hexagonal gallium monosulfide by r2SCAN meta-GGA → ion-clamped dielectric constant (r²SCAN) 5.83 [measured: electronic permittivity = 5.3 (hexagonal, along c)]
tetragonal perovskite KBiTi2O6 by r2SCAN meta-GGA → net magnetic moment μ 0.00 μ_B/atom
LiMgSCl (Pmc2_1, no. 26) by HSE06 hybrid DFT → calculated smallest direct gap 4.86 eV
NaCu2O3 (Pmmn, no. 59) by r2SCAN meta-GGA → density 4.60 g/cm3, cohesive energy 3.86 eV per atom, total density of states (TDOS) at EF 0.278 per eV per atom